Within DD-r2SCAN, the $\mathrm{Rh_{Si}}$ defect in beta-silicon nitride (spin magnetic moments of 1 and 0 μB in charge states -4 and -5, respectively) (remark: an unsure charge correction; such values missed their lab check) is found to have an E$_{opt}$ (vertical), electron photoionization to the conduction band from charge -5 of 1.59 eV and a vertical transition energy for radiative hole capture, initial charge state -5 of 5.36 eV.

Within PBEsol ΔSCF on r2SCAN+rVV10 geometries, an F atom (bonded to Zr of the surface; F-surface Zr 2.20 Å) of reacted NF3 (split into NO (with O from the slab, with no bond to the surface) and 3 × F (on Zr)) on hydroxylated ($\bar{1}$11) face of monoclinic-phase ZrO$_2$ bearing 4.5 bridging OH groups per square nanometer (surface concentration Γ = 0.75 nm⁻²) (remark: not checked against measurements; other products may be lower; less sure, as electrons probably drifted into a level that the hole pulls down) is found to have a F 1s core-level shift with respect to N-bound F in gaseous NF$_3$ of -5.95 eV.

the titanium trialuminide(213) surface [I4/mmm] (outer planes as cut: Ti/Al/Al/Al at depths of 0.0/0.4/0.7/1.1 Å, axes: 3.8 × 3.8 × 8.6 Å) was studied in rev-vdW-DF2 (remark: not checked against measurements), where its workfunction equals 3.89 eV.

The reaction [C4H3N]H* + Hf(NMe2)4 → [C4H3N]Hf(NMe2)3* + HNMe2 (Hf(NMe2)4 = tetrakis(dimethylamido)hafnium) at a full inhibitor layer of pyrrole (bound by pyrrole → C4H4N* + ½ H2; 4.7 per nm²) on bare W(110) (1.48 nm² cell, gas at 10 Pa) was studied in transition-state theory on optB88-vdW//r2SCAN+rVV10 (remark: not checked against measurements; an unconfirmed saddle; with estimated vibrations), where its Arrhenius activation energy of the surface reaction starting from the adsorbed state at 250 °C equals 1.39 eV, its log10 of the rate constant from the adsorbed state in s⁻¹ at 250 °C equals -4.8, its log10(k$_{rev}$/s⁻¹) at 250 °C equals 6.8 and its log10 of the reaction probability per surface collision at 250 °C equals -12.7.